Crystal; Symmetry; Case; Functional; Remark; Ionization energy [eV]
rhombohedral O6 Y3 Zr1(213̄4); R3̄, #148; Y termination above YO₂, Y and Zr₂O₈, from the bulk band edges; DFT-HSE06; -; 3.1
cubic Ir2 S4 Zn1(111); Fd3̄m, #227; half a layer of Ir termination above Zn, from the bulk band edges; DFT-HSE06; -; 5.2
tetragonal Al1 Pt2 Sb1 Ti2(101); I4̄2d, #122; TiSb termination above Pt, from the bulk band edges; DFT-r2SCAN; -; 4.6
tetragonal In2 O6 Sr3(103); I4/mmm, #139; Sr termination above 2 O, from the bulk band edges; DFT-r2SCAN; -; 3.4
DyFeO3; Pnma; (001) surface, ending in O over 2 O and Dy, from the bulk band edges; r2SCAN+U; 4f levels left out; 5.5
trigonal As2 Ca1 O6(0001); P3̄1m, #162; half a layer of Ca termination above 3 O, from the bulk band edges; DFT-HSE06; -; 5.7
tetragonal ordered Hg₀.₅Cd₀.₅Te(100); P4̄m2, #115; CdTe termination above HgTe, from the bulk band edges; r2SCAN+rVV10; -; 5.2
HfZrO4; P-4m2; (102) surface, ending in half a plane of O over half a plane of O and Zr, from the bulk band edges; DFT-HSE06; -; 9.0